{"formula": "Ti3Sn5O16", "sg": "C2, #5", "xc": "SevenNet-0 (machine-learned potential)", "shear modulus (Hill average) [GPa]": 70.38, "Young's modulus (Hill average) [GPa]": 185.5, "highest zone-centre vibration of the computed cell [cm⁻¹]": 738.7, "energy of mixing from TiO2 and SnO2 in the Pbcn structure [meV/atom]": 16.61, "Poisson's ratio (Hill average)": 0.318, "longitudinal speed of sound in a polycrystal [km/s]": 6.704}
{"formula": "zinc-blende GeC", "sg": "F-43m", "xc": "r²SCAN", "shear modulus (Hill average) [GPa]": 161.5, "Young's modulus (Hill average) [GPa]": 377.4, "energy of mixing from C and Ge in the Fd-3m structure [meV/atom]": 311.8, "Poisson's ratio (Hill average)": 0.168, "longitudinal speed of sound in a polycrystal [km/s]": 8.293, "transverse speed of sound in a polycrystal [km/s]": 5.237}